Computed values

Calculations on the band of the Si-H stretch of SiH bonded to three Si (2 modes per cell) at the reacting site before the step SiH2Cl2(g) → SiH2Cl* + Cl* (at two bonded surface atoms (bare Ge and bare Ge)) on otherwise H-covered Si(110) (1.3 nm² cell) with r2SCAN+rVV10 yield a harmonic wavenumber (intensity-weighted mean) of 2141 cm-1, an anharmonic wavenumber (Morse estimate) of 2061 cm-1 and a harmonic wavenumber with D in place of H of 1540 cm-1.

With ωB97X-D3(BJ), we obtain for gaseous IrH2Cl⁻ (doublet, anion of: chlorodihydridoiridium) a harmonic wavenumber (mode 1 of 6 in ascending order) of 283 cm-1, a harmonic wavenumber (mode 2 of 6 in ascending order) of 284 cm-1, a harmonic wavenumber (mode 3 of 6 in ascending order) of 334 cm-1, a harmonic wavenumber (mode 4 of 6 in ascending order) of 845 cm-1, a harmonic wavenumber (mode 5 of 6 in ascending order) of 2241 cm-1 and a harmonic wavenumber (mode 6 of 6 in ascending order) of 2292 cm-1.

With r2SCAN, we obtain for Hf on Si's site next to Si on N's site in β-Si3N4 (P63/m) (charge +3, Cs symmetry, local vibrational mode: the 2nd highest of 3 found about its light atoms, mostly of atoms other than the defect's Si, in a phonon gap) (remark: its lab check passed, but had no case like this; further local modes may be missing; may lie within the host's longitudinal optical band) a harmonic wavenumber of 769 cm-1.

Calculations on interstitial fluorine next to interstitial hydrogen in c-In2O3 (charge 0, C1 symmetry, local vibrational mode: the 3rd highest of 6, a bend or wag of H across its bond to O) with HSE06 at r2SCAN's lattice yield a harmonic wavenumber of 932 cm-1.